Computed values

When an additional lanthanum atom in an amorphous SiBCN matrix containing 8% hydrogen (q = +1, mean over supercells) is calculated with HSE06 on r²SCAN geometries (remark: not checked against measurements; the glass is a bond-switching model; the guest binds to a flaw of the glass in some cells; a lower path may be missing), the barrier for 10 Å migration out of its deepest site is 3.42 eV.
We ran r²SCAN+rVV10 on polar orthorhombic (Pca21) ZrO2 with In on 6.25% of the cation sites and compensating vacancies on 1.56% of the O sites ((111) film at -2% biaxial strain, one quasi-random Zr30In2O63 cell, single domain, axis 1 the long one and 3 along the polarization as counted from fluorite) (remark: not checked against measurements) and found that its C11 is 400 GPa, its C22 is 391 GPa, its C33 is 383 GPa, its C23 is 137 GPa, its C13 is 133 GPa and its C12 is 171 GPa.
When gas-phase Co(NO)(OH2)⁺ production via e⁻ + Co(CO)(NO)(OH2) → Co(NO)(OH2)⁺ + CO + 2e⁻ is calculated with B2GP-PLYP-D3(BJ)//ωB97X-D3(BJ) (remark: not checked against measurements; a ground state's spin is unsure), the thermodynamic energy threshold E_thr at 0 K is 7.95 eV.
We ran transition-state theory on HSE06-D3(BJ)//r²SCAN+rVV10 on the reaction Si2H6(g) → SiH3* + SiH3* (dissociative adsorption; the two halves go to the two atoms of one dimer) at whichever two nearby dimer atoms give the lowest path (bare Si and bare Si) on clean Si(001)-2×1 (2.36 nm² cell) (remark: r2SCAN+rVV10 missed its lab check on barriers; a lower path may exist) and found that its log k (base 10, s⁻¹) referenced to the adsorbed state, T = 800 °C is 9.1 and its log k (base 10, s⁻¹) referenced to the adsorbed state, T = 1000 °C is 9.6.
We ran DFT-LDA on polar orthorhombic (Pca21) ZrO2 with Ge on 6.25% of the cation sites (biaxially strained (-2%) (001) film, single Zr30Ge2O64 SQS, coherent polarization reversal, O-crossing path through Pbcm (cation planes traversed)) (remark: not checked against measurements) and found that its activation barrier for ferroelectric switching is 115.8 meV per formula unit, its end-point energy difference of the switching path (final minus initial) at fixed dopant arrangement is 0.5 meV per formula unit and its spontaneous polarization Ps (half the switched charge along c) is 74.1 μC/cm².
When gaseous Ga(NCO)2⁺ (singlet, cation of: bis(isocyanato)gallium) is calculated with ωB97X-D3(BJ), the zero-point energy correction is 0.746 eV, the smallest harmonic wavenumber is 21 1/cm and the highest vibrational frequency in the harmonic approximation is 2418 1/cm.
When a Cl atom (in ClSi; bonded to Si) of reacted SiH3Cl (split into ClSi (on Ru) and 3 × H (on Ru)) on bare Ru(0001) (coverage 0.99 per nm²) is calculated with RPBE ΔSCF on r²SCAN+rVV10 geometries (remark: not checked against measurements; other products may be lower), the Cl 2p3/2 XPS chemical shift referenced to Cl bonded to Si in the free SiH3Cl molecule after addition of the adsorbate-free surface's work function is -2.19 eV.
When a Ga atom (neighbours O at 1.81, 1.84, 1.85 and 1.89 Å; nearest metal Ga at 2.92 Å; 4.47 Å from the defect) at an O vacancy (charge +1; the missing O was bonded to 1 Ga and 2 Zn; nearest metals Zn at 1.8 Å, Ga at 1.8 Å, Zn at 2.3 Å, Zn at 2.6 Å and Zn at 3.2 Å) in am-InGaZnO4 is calculated with LAK on r²SCAN geometries (remark: not checked against measurements; a learned potential made the glass; it may ionize in a larger cell; the isotropic part lacks core polarization; this form is never the stable one in HSE06), the ⁶⁹Ga isotropic hyperfine coupling constant is 92.0 MHz, the smallest-magnitude principal value of the ⁶⁹Ga hyperfine tensor is 89.0 MHz, the intermediate-magnitude principal value of the ⁶⁹Ga hyperfine tensor is 89.0 MHz and the largest-magnitude principal value of the ⁶⁹Ga hyperfine tensor is 99.0 MHz.
We ran optB88-vdW//rev-vdW-DF2 on the reaction CH3CH2CH2CH2* → CH3CH2CH2CH* + H* on W(110) (remark: not checked against measurements) and found that its ΔE of reaction with adsorbates at infinite separation is -0.49 eV.
When an O atom (of a hydroxyl; neighbours Zn at 1.97 Å (which has 6 O), Ga at 2.17 Å (5 O), In at 2.22 Å (5 O); H at 1.000 Å; 1.0 Å from the defect) at interstitial H (charge -1; as a hydroxyl; nearest metals Zn at 2.5 Å, Zn at 2.5 Å, Zn at 2.6 Å, Ga at 2.7 Å and In at 2.8 Å) in amorphous oxide with a metal composition of In:Ga:Zn = 1:1:2 is calculated with r2SCAN meta-GGA (remark: such values missed their lab check; a learned potential made the glass; metals trap two of the electrons, and in HSE06 such forms are almost never as stable as charge +1; includes a lasting rearrangement of the glass), the ¹⁷O quadrupolar coupling constant C_Q is -4.62 MHz and the ηQ is 0.53.
We ran PBE0-D3(BJ)//ωB97X-D3(BJ) on the gas-phase dissociation MoF2Cl → MoF2 + Cl (remark: not checked against measurements) and found that its bond cleavage energy at 0 K is 4.15 eV.
When the second intermediate in the aqueous cleavage of the Si-O bond of Si(OH)2-O in the ring Si(OH)2O(Si(OH)2O)3 (a cluster model of SiO2) by acid hydrolysis with H3O⁺ (3 further explicit waters, etchant at 1 mol/L, associative path; at this point: adduct) is calculated with ωB97M-V/SMD//B3LYP-D4, the Wiberg bond order (WBO) of the silicon–oxygen bond to the leaving group is 0.38, the central Si atomic charge (IAO) is 1.90 e and the IAO-derived partial atomic charge on the O being displaced is -0.85 e.
We ran PBEsol on r²SCAN+rVV10 geometries on a substrate-free ZrO2 film with a thickness of 8 cation layers, cut parallel to the (111) plane of the polar Pca21 crystal (c-axis polarization, per 46 Å² cell: 1 extra F⁻ on the positive side, 1 F in place of O on the negative side) (remark: not checked against measurements) and found that its γ_surf (mean of both faces, relative to the crystal and free HF and H2O at 0 K) is 0.77 J/m2, its excess energy over the bulk monoclinic (P21/c) polymorph and free HF and H2O molecules at 0 K is 190.5 meV per cation, its bulk energy of the parent phase with respect to monoclinic P21/c bulk is 52.3 meV per cation, its surface charge-pair formation energy E_f with respect to the clean film (per pair, HF in, H2O out, favorable if negative) is -3.444 eV and its vacuum level (VL) offset of the +P face with respect to the −P face is 0.24 eV.
We ran r²SCAN ΔSCF on r²SCAN+rVV10 geometries on a C atom (bonded to H, O and 2 C) of intact adsorbed iPrOH on bare Co(0001) (coverage 1.19 per nm²) (remark: not checked against measurements) and found that its core-level C 1s binding-energy shift (relative to C bonded to H, O and 2 C in gaseous iPrOH, after adding the adsorbate-free surface's work function) is -0.87 eV, its initial-state part of the C 1s shift (relative to C bonded to H, O and 2 C in gaseous iPrOH, after adding the adsorbate-free surface's work function) is 1.49 eV and its final-state (screening) part of the C 1s shift (relative to C bonded to H, O and 2 C in gaseous iPrOH, after adding the adsorbate-free surface's work function) is -2.36 eV.
We ran HSE06 on r²SCAN+rVV10 geometries on polar orthorhombic (Pca21) HfO2 with Ba on 3.12% of the cation sites and compensating vacancies on 1.56% of the O sites (clamped to the polar phase's (111) plane at -3% biaxial strain, in its own lowest orientation, one quasi-random Hf31BaO63 cell) (remark: not checked against measurements) and found that its shift of the highest occupied level from its position in the polar Pca2_1 film, using anion alignment is 0.00 eV and its CBM position referenced to the CBM of the polar Pca21 film, using anion alignment is 0.00 eV.
When a carbon substitutional on nitrogen (C(N)) in ordered Ga0.125Al0.875N [Cm] (ordered alloy, 2a site coordinated by 3 Al and 1 Ga at an average distance of 1.91 Å) is calculated with r2SCAN meta-GGA (remark: the spin is unsure; this charge state isn't settled), the on-site magnetic moment of C in the +2 charge state, integrated over the PAW sphere is 0.86 Bohr magnetons and the on-site magnetic moment of C in the +1 charge state, integrated over the PAW sphere is 0.60 Bohr magnetons.
We ran RPBE on rescaled rev-vdW-DF2 geometries on substitutional B at the Si site 4.2 Å below the Si-terminated (011) surface of MnP-type RhSi (crystal axes b, a, c in order of increasing length) (remark: the same calculation in rev-vdW-DF2 missed its lab check on pure metals) and found that its formation energy of substitutional B at the Si site relative to BH3(g) − 3/2 H2(g) and Si(s) is 1.07 eV.
We ran r²SCAN ΔSCF on r²SCAN+rVV10 geometries on a C atom (in a molecule with no bond to the surface; bonded to 3 H and C) of intact adsorbed MeCHO on α-cristobalite SiO2(101) with 4.9 single silanols per nm² (coverage 0.61 per nm²) (remark: its lab check passed, but had no case like this; at best metastable, as a reacted form is lower) and found that its C 1s binding energy (referenced to the vacuum level of the adsorbate-free surface, calibrated to one measured line) is 291.45 eV.
When a surface Ru atom (bonded to 6 Al and 4 Ru, and to Cl of the adsorbate; 0.1 Å above the adsorbate-free surface's top heavy atom; one of 2 alike) beside intact adsorbed SiH2Cl2 on bare RuAl(110) surface (coverage 1.00 × 10¹⁴ cm⁻²) is calculated with r²SCAN+rVV10 (remark: at best metastable, as a reacted form is lower), the shortest Ru-Al bond distance is 2.57 Å, the longest Ru–Al bond length is 2.62 Å, the smallest bond length d(Ru–Ru) is 2.97 Å, the longest Ru–Ru bond length is 3.05 Å and the r(Ru_surf–Cl_ads) is 2.61 Å.
When a Si vacancy near the interface of SiO2 on 4H-SiC(11-20) (6.8 Å past interface 2 into 4H-SiC, position bonded to 4 carbon atoms) is calculated with HSE06 hybrid DFT (remark: one site in one model; one charge is only metastable; this method missed its lab check), the thermodynamic charge-state transition energy (-3/-4) measured from the valence band top of 4H-SiC is 3.23 eV, the -3/-4 ionization level below the CBM of 4H-SiC is -0.10 eV, the (-3/-4) charge transition level above the VBM of amorphous SiO2 is 5.37 eV and the depth of the (-3/-4) defect level below the conduction band edge of amorphous SiO2 is 2.11 eV.
We ran ωB97M-V/C-PCM//B3LYP-D4 on the aqueous oxidation of the Si-Si bond of SiH3-SiH3 (a cluster model of silicon) by H2O2 with H3O⁺ (3 further explicit waters, etchant at 1 mol/L, its parts already together, one-step oxidation) (remark: this method missed its lab check; the change with temperature is unreliable) and found that its log10 of the Eyring rate constant per bond (s⁻¹) at 80 °C and 1 M preassociated etchant is -7.2.
We ran DD-r²SCAN on a substitutional gallium impurity (Ga(C)) in cubic diamond (C) (total spin moment of 1 μB in the 0 charge state and 0 μB in the -1 charge state) (remark: such values missed their lab check) and found that its emission linewidth at 0 K for electron capture by the 0 charge state is 0.36 eV and its PL band width W(0 K) for hole capture by the -1 state is 0.31 eV.
We ran optB88-vdW//rev-vdW-DF2 on TiCl4 [P21/c] (remark: not checked against measurements; has imaginary modes) and found that its ΔEf is -1.83 eV per atom.
We ran ωB97M-V//ωB97X-D3(BJ) on the gas-phase ion-pair formation e⁻ + TaCl5(SMe2) → TaCl4(SMe2)⁺ + Cl⁻ + e⁻ (remark: not checked against measurements) and found that its thermodynamic energy threshold E_thr at 0 K is 6.68 eV.